DFT results

Ca<sub>3</sub>P<sub>2</sub> (R-3c, #167) by r²SCAN → magnetic moment 0.00 μB per atom
H<sub>6</sub>IrKMg (P3m1, #156) by r²SCAN → magnetic moment 0.00 μB per atom
Li3MnGe4As2 (Pmmn) by r²SCAN → magnetic moment 0.00 μB per atom
In<sub>2</sub>NbRuSn<sub>3</sub> (Cmce, #64) by r²SCAN → magnetic moment 0.00 μB per atom
AlFeGaIn<sub>2</sub>NO<sub>6</sub> (P6<sub>3</sub>mc, #186) by r2SCAN+U → magnetic moment 0.00 μB per atom
OsTm<sub>3</sub> (Pnma, #62) by r2SCAN+rVV10 (remark: 4f moments left out) → magnetic moment 0.00 μB per atom
CoAlO3 (R32) by r2SCAN+U → magnetic moment 0.00 μB per atom
CrLi<sub>3</sub>N<sub>8</sub>Ti<sub>4</sub> (C2/m, #12) by PBEsol (remark: the magnetic order is undecided) → magnetic moment 0.01 μB per atom